DFT results

With r2SCAN+rVV10, we obtain for a freestanding (0001)-oriented film of wurtzite GaN (P63mc, 7 cation layers thick) (2×2 cell, with 3 × (OH⁻ added on the positive face and H⁺ added on the negative face), doped with 1 Sc for Ga per 35 Å² cell, dopants in the outermost cation layer at the polarization's positive face) (remark: not checked against measurements; sensitive to the arrangement of H) a change in vacuum-level offset upon doping (positive-polarization face minus negative-polarization face) of 0.18 eV.